DFT results

An isolated sheet of N3W2 was studied in HISS, where its density of states within about 0.4 eV of the Fermi energy equals 0.250 states/eV per atom. Within HSE06, FeP2Ru in Pmc21, orthorhombic is found to have a density of states within about 0.4 eV of the Fermi energy of 0.189 states/eV per atom, a spin polarization P close to the Fermi level of 15.11 % and a maximum site-projected spin moment of 0.850 Bohr magnetons. Within rVV10, a Sn_Mg center in Ag5Ca4Mg in P4/mmm, tetragonal (1/4 substitution) is found to have a density of states within about 0.4 eV of the Fermi energy of 0.548 states/eV per atom. C49 HfSi2 was studied in LDA, where its density of states within about 0.4 eV of the Fermi energy equals 0.273 states/eV per atom. Al3Li2NiY3 in P-62m, hexagonal was studied in PBEsol, where its density of states within about 0.4 eV of the Fermi energy equals 0.824 states/eV per atom. Within HSE12s, a V_Si^× center (next to 2 Ge, 3 Mo, 3 Si and 2 Ta) in Ge2MoSi4Ta2 in C2, monoclinic (27 atoms/cell) is found to have a density of states within about 0.4 eV of the Fermi energy of 0.267 states/eV per atom. A Pb_Co center in Heusler Co2FeGa (1/16 substitution) was studied in LDA, where its density of states within about 0.4 eV of the Fermi energy equals 0.874 states/eV per atom, its spin polarization P close to the Fermi level equals -49.92 %, its total spin moment per cell equals 39.47 Bohr magnetons and its maximum site-projected spin moment equals 2.707 Bohr magnetons. A Pd_Co center in CoNiSi4 in Pmmn, orthorhombic (1/4 substitution) was studied in TPSS, where its density of states within about 0.4 eV of the Fermi energy equals 0.176 states/eV per atom.